{"formula": "amorphous In-Ga-Zn oxide (In:Ga:Zn = 1:1:2)", "case": "H atom (neighbours Zn at 1.68 Å (which has 4 O), Ga at 1.70 Å (4 O); nearest O at 2.47 and 2.51 Å) at interstitial H (charge -1; as H on metal; nearest metals Zn at 1.7 Å, Ga at 1.7 Å, Zn at 2.9 Å, Zn at 3.0 Å and In at 3.3 Å)", "xc": "HSE06 on r2SCAN geometries", "remark": "such values missed their lab check, which had only other elements; a learned potential made the glass; usually not the lowest form at this charge; includes a lasting rearrangement of the glass", "²H quadrupole coupling C_Q (eQV_zz/h) [MHz]": 0.049, "EFG asymmetry parameter η": 0.87}
{"formula": "amorphous ternary oxide containing indium and zinc in a mole ratio of 1 to 2", "case": "O atom (bonded to 3 In and 1 Zn; 3.21 Å from the defect) at an O vacancy holding two H (charge 0; as two H on metals; the missing O was bonded to 4 In; nearest metals In at 2.3 Å, In at 2.6 Å, In at 2.6 Å, In at 2.8 Å and Zn at 3.0 Å)", "xc": "LAK on r2SCAN geometries", "remark": "such values missed their lab check; a learned potential made the glass", "¹⁷O C_Q [MHz]": 2.44}
{"formula": "Cl-covered Ru(0001) (1.0 Cl atoms per nm² on the terrace)", "case": "etch step *RuCl + *Cl → RuCl2(g) (the Ru is an adatom, and takes Cl from the terrace), surface unit cell of 1.01 nm²", "xc": "r2SCAN+rVV10", "remark": "not checked against measurements; a higher saddle may lie on the way; the open-shell product is less sure", "overall energy barrier, desorption included (largest energy rise from any state to any later state) [eV]": 5.22}
{"formula": "gas-phase ligand-exchange reaction InF3 + Al(CH3)3 → In(CH3)F2 + Al(CH3)2F", "xc": "collision theory for hard spheres 5 Å across", "remark": "not checked against measurements; no saddle was found, and the real rate may be far lower; the pair may be trapped as a complex", "log10 of an upper bound on the high-pressure-limit rate coefficient in cm³ molecule⁻¹ s⁻¹ at 100 °C": -9.5, "log10 of an upper bound on the high-pressure-limit rate coefficient in cm³ molecule⁻¹ s⁻¹ at 200 °C": -9.5, "log10 of an upper bound on the high-pressure-limit rate coefficient in cm³ molecule⁻¹ s⁻¹ at 300 °C": -9.4, "log10 of an upper bound on the high-pressure-limit rate coefficient in cm³ molecule⁻¹ s⁻¹ at 400 °C": -9.4}
{"formula": "polar o-HfO2 co-doped on the cation sublattice with Sc (3.12%) and Nb (3.12%)", "case": "zero stress, single Hf30ScNbO64 SQS, single domain, axis 1 ∥ long axis, axis 3 ∥ P (fluorite reference)", "xc": "HSE06", "remark": "not checked against measurements", "C11 [GPa]": 369, "C22 [GPa]": 419, "C33 [GPa]": 412, "C23 [GPa]": 132, "C13 [GPa]": 102, "C12 [GPa]": 139}
{"formula": "amorphous indium gallium zinc oxide with an atomic ratio of In:Ga:Zn = 4:2:3", "case": "O atom (bonded to 4 In; 3.96 Å from the defect) at interstitial H (charge -1; as a hydroxyl; nearest metals Zn at 2.4 Å, Zn at 2.4 Å, Ga at 2.5 Å, Zn at 2.6 Å and Ga at 2.8 Å)", "xc": "r2SCAN", "remark": "such values missed their lab check; a learned potential made the glass; it may ionize in a larger cell; metals trap two of the electrons, and in HSE06 such forms are almost never as stable as charge +1", "¹⁷O C_Q [MHz]": 2.84, "EFG asymmetry parameter η": 0.57}
{"formula": "bare molybdenum(110)", "case": "reaction Ru(tmm)(CO)3 → C7H5O3Ru* + H* (by C-H scission; Ru(tmm)(CO)3 = tricarbonyl(trimethylenemethane)ruthenium) at a full inhibitor layer of acetic acid (bound by AcOH → C2H3O* + O* + ½ H2; 3.9 per nm²), less one molecule per cell,, in-plane cell area 1.54 nm², pressure of the gas 10 Pa", "xc": "transition-state theory on r2SCAN+rVV10", "remark": "not checked against measurements; with estimated vibrations", "Arrhenius activation energy of the reaction from the adsorbed state at 250 °C [eV]": 0.96, "log10 of the forward prefactor in s⁻¹ at 250 °C, with the adsorbed state as the initial state": 13.1, "log10(k/s⁻¹) from the adsorbed state at 250 °C": 3.8, "base-10 logarithm of the reactive sticking coefficient, 250 °C": -7.7}
{"formula": "gaseous Ge(OMe)4", "case": "name: tetramethoxygermane", "xc": "ωB97X-D3(BJ)", "stockholder (Hirshfeld) charge on Ge [e]": 0.64, "Hirshfeld charge summed over the atoms of a single methoxo ligand [e]": -0.16}